m-phase Hf0.5Zr0.5O2 (P21/c) containing magnesium at 6.25% and tungsten at 6.25% of all cations (stress-free, Hf14Zr14Mg2W2O64 SQS supercell, one configuration) was studied in r2SCAN+rVV10, where its average effective coordination number of Mg equals 5.6, its average length of bonds to Mg equals 2.109 Å, its average effective coordination number of Hf equals 6.6, its average length of bonds to Hf equals 2.123 Å, its average effective coordination number of Zr equals 6.6 and its average length of bonds to Zr equals 2.134 Å.